RuO4 adsorbed on hydroxylated monoclinic ZrO2(-111), with 4.5 bridging OH per nm², coverage 0.75 per nm², intact by RPBE-D3//r2SCAN+rVV10 (remark: not checked against measurements; a bond of the surface opens) => adsorption energy, negative when adsorption is favourable -0.71 eV
N₂H₄ on Si(111) terminated by one H atom per surface Si atom, coverage 0.87 per nm², intact by ωB97M-V//r2SCAN+rVV10 (remark: not checked against measurements) => adsorption energy, negative when adsorption is favourable -0.28 eV
aniline adsorbed on α-cristobalite SiO2(101) with 4.9 Si-CH3 per nm², coverage 0.61 per nm², intact by RPBE-D3//r2SCAN+rVV10 (remark: not checked against measurements) => adsorption energy, negative when adsorption is favourable -0.56 eV
PhEt adsorbed on Mo(111), PhEt: ethylbenzene by optB88-vdW//rev-vdW-DF2 (remark: the same calculation in rev-vdW-DF2 missed its lab check) => surface binding energy of the adsorbate, Eb (negative if bound) -1.88 eV, E_f (vs. CH₄(g), H₂(g)) 5.54 eV
clean alpha-phase Al₂O₃(0001) substrate after C₂H₆ adsorption, coverage 0.73 per nm², intact by r2SCAN+rVV10 => adsorption energy, negative when adsorption is favourable -0.52 eV
N₂ on a β-Si₃N₄(0001) substrate with OH and NH areal densities of 6.0 and 6.0 nm⁻², respectively, coverage 0.67 per nm², intact by rev-vdW-DF2//r2SCAN+rVV10 (remark: not checked against measurements; the surface is metastable, as it has a lower form) => adsorption energy, negative when adsorption is favourable -0.13 eV
NH₃(ad) on a Ru(0001) slab preloaded with 1.9 C5H4Et groups per nm², 1.59 nm² cell by RPBE//rev-vdW-DF2 (remark: the same calculation in rev-vdW-DF2 missed its lab check on clean surfaces) => surface binding energy of the adsorbate, Eb (negative if bound) -0.17 eV
Rh(211) with adsorbed C₂H₆ by RPBE//rev-vdW-DF2 (remark: the same calculation in rev-vdW-DF2 missed its lab check) => surface binding energy of the adsorbate, Eb (negative if bound) 0.17 eV, E_f (vs. CH₄(g), H₂(g)) 1.00 eV
hexafluoroacetylacetone (enol) adsorbed on hydroxylated monoclinic HfO2(-111), with 2.3 terminal OH and 2.3 bridging OH per nm², coverage 0.76 per nm², intact by rev-vdW-DF2//r2SCAN+rVV10 (remark: not checked against measurements; at best metastable, as a reacted form is lower in r2SCAN+rVV10; a bond of the surface opens) => adsorption energy, negative when adsorption is favourable -1.26 eV
MoF₅ adsorbed on the Si-terminated Mo₃Si(110) surface by rev-vdW-DF2 (remark: this method missed its lab check; some starts fell apart, so it may be short-lived) => surface binding energy of the adsorbate, Eb (negative if bound) -2.89 eV, ΔEf (vs. Mo(s), HF(g), H₂(g)) -3.51 eV